First-principles data

2H-copper gallium oxide (space group P63/mmc, #194), Ga_Cu (q = 0), 32-atom host supercell, chemical potentials taken from the elemental phases
functional: SevenNet-l3i5 (machine-learned potential)
formation energy: -0.38 eV